Re on Zr's site in HfZrO4 (Cmmm) was studied in r2SCAN, where its Bader charge of the Re atom (defect charge +3) equals 3.14 e, its Bader charge of the Re atom (defect charge +2) equals 2.88 e, its Bader charge of the Re atom (defect charge +1) equals 2.62 e, its Bader charge of the Re atom (defect charge 0) equals 2.31 e, its Bader charge of the Re atom (defect charge -1) equals 1.91 e and its Bader charge of the Re atom (defect charge -2) equals 1.63 e.
Within r2SCAN, Nb-site Re in ferroelectric LiNbO3 (#161) (remark: this charge state isn't settled) is found to have a Bader charge of the Re atom (defect charge -4) of 2.15 e.
Within r2SCAN, Al-site Re in InAl3As4 (#215) (alloy with ordered site occupancies) is found to have a Bader charge of the Re atom (defect charge +2) of 0.59 e, a Bader charge of the Re atom (defect charge +1) of 0.53 e, a Bader charge of the Re atom (defect charge 0) of 0.44 e and a Bader charge of the Re atom (defect charge -1) of 0.33 e.